Compound	Space group	Theory	Result
MgTi2N3	C2/m	PBEsol	B_0 246 GPa
FeCoP2	P21/c	r²SCAN	B_0 216 GPa
CuCd2GaS4	Cm	Boltzmann equation in r2SCAN	fractional contribution of intermode tunnelling to κ_ph at T = 300 K from the phonon Boltzmann equation in r2SCAN 4.90 %; κ_L anisotropy (max/min) at 300 K from the r²SCAN phonon BTE 1.64; smallest principal value of the lattice thermal conductivity tensor at 300 K from the Boltzmann transport equation with r²SCAN 1.88 W/m-K; mean ratio of phonon line width to phonon frequency at 300 K (DFT-BTE, r2SCAN) 4.22 %; BTE-calculated mean phonon thermal conductivity κ_ph at 300 K using the r²SCAN functional 2.48 W/m-K; average lattice thermal conductivity at 300 K for a grain size of 20 nm (r2SCAN) 0.98 W/m-K
CuAu3Ga2Al2Te8	P2	Boltzmann equation in r2SCAN	κ_L anisotropy (max/min) at 300 K from the r²SCAN phonon BTE 1.14; smallest principal value of the lattice thermal conductivity tensor at 300 K from the Boltzmann transport equation with r²SCAN 0.37 W/m-K; mean ratio of phonon line width to phonon frequency at 300 K (DFT-BTE, r2SCAN) 7.05 %; BTE-calculated mean phonon thermal conductivity κ_ph at 300 K using the r²SCAN functional 0.40 W/m-K